Calculated properties

RuSbTe [Pmn21, no. 31] was studied in DFT-r2SCAN, where its Im ε_inter at ħω = 3 eV equals 19 and its Im ε_inter at ħω = 5 eV equals 12.

Within DFT-r2SCAN, NaCu3MnS4 [P-43m, no. 215] is found to have an Im ε_inter at ħω = 3 eV of 2.7 and an Im ε_inter at ħω = 5 eV of 3.1.

Within DFT-r2SCAN, Ba2Ag4GaSn3 [P-4m2, no. 115] is found to have an Im ε_inter at ħω = 0.5 eV of 52, an Im ε_inter at ħω = 0.75 eV of 33, an Im ε_inter at ħω = 1 eV of 28, an Im ε_inter at ħω = 1.25 eV of 21, an Im ε_inter at ħω = 1.5 eV of 14 and an Im ε_inter at ħω = 2 eV of 9.3.

Within DFT-r2SCAN, LuAgSn [P63mc, no. 186] is found to have an Im ε_inter at ħω = 3 eV of 14 and an Im ε_inter at ħω = 5 eV of 7.4.

Sc3RuGaAl2Ge2 [Amm2, no. 38] was studied in DFT-r2SCAN, where its Im ε_inter at ħω = 3 eV equals 21 and its Im ε_inter at ħω = 5 eV equals 11.

Zr2Ir3Ge [R-3m, no. 166] was studied in DFT-r2SCAN, where its Im ε_inter at ħω = 3 eV equals 16 and its Im ε_inter at ħω = 5 eV equals 9.9.

Zr5Ru6Zn [Immm] was studied in DFT-r2SCAN, where its Im ε_inter at ħω = 0.5 eV equals 35, its Im ε_inter at ħω = 0.75 eV equals 27, its Im ε_inter at ħω = 1 eV equals 24, its Im ε_inter at ħω = 1.25 eV equals 21, its Im ε_inter at ħω = 1.5 eV equals 26 and its Im ε_inter at ħω = 2 eV equals 21.

LaIr2GaGe [P4/nmm] was studied in DFT-r2SCAN, where its Im ε_inter at ħω = 0.5 eV equals 47, its Im ε_inter at ħω = 0.75 eV equals 30, its Im ε_inter at ħω = 1 eV equals 20, its Im ε_inter at ħω = 1.25 eV equals 17, its Im ε_inter at ħω = 1.5 eV equals 23 and its Im ε_inter at ħω = 2 eV equals 15.

Ca2IrPd3As4 [P-4m2, no. 115] was studied in DFT-r2SCAN, where its Im ε_inter at ħω = 3 eV equals 8.6 and its Im ε_inter at ħω = 5 eV equals 7.2.

Within DFT-r2SCAN, Sr2AgO3 [Immm] is found to have an Im ε_inter at ħω = 3 eV of 1.2 and an Im ε_inter at ħω = 5 eV of 2.3.

La8Ir3Au3N [R-3m, no. 166] was studied in DFT-r2SCAN, where its Im ε_inter at ħω = 3 eV equals 11 and its Im ε_inter at ħω = 5 eV equals 7.7.

IrGaGe [F-43m, no. 216] was studied in DFT-r2SCAN, where its Im ε_inter at ħω = 3 eV equals 10 and its Im ε_inter at ħω = 5 eV equals 5.6.

Within DFT-r2SCAN, ScGeTe [P4/nmm, no. 129] is found to have an Im ε_inter at ħω = 0.5 eV of 43, an Im ε_inter at ħω = 0.75 eV of 21, an Im ε_inter at ħω = 1 eV of 9.5, an Im ε_inter at ħω = 1.25 eV of 15, an Im ε_inter at ħω = 1.5 eV of 12 and an Im ε_inter at ħω = 2 eV of 9.3.

Sc3MgPt4 [P4/mmm] was studied in DFT-r2SCAN, where its Im ε_inter at ħω = 3 eV equals 5.0 and its Im ε_inter at ħω = 5 eV equals 14.

TiRhPdGa [I-4m2, no. 119] was studied in DFT-r2SCAN, where its Im ε_inter at ħω = 0.5 eV equals 56, its Im ε_inter at ħω = 0.75 eV equals 35, its Im ε_inter at ħω = 1 eV equals 28, its Im ε_inter at ħω = 1.25 eV equals 25, its Im ε_inter at ħω = 1.5 eV equals 24 and its Im ε_inter at ħω = 2 eV equals 24.

Within DFT-r2SCAN, MgNb4Ir5 [P4/mmm, no. 123] is found to have an Im ε_inter at ħω = 3 eV of 23 and an Im ε_inter at ħω = 5 eV of 13.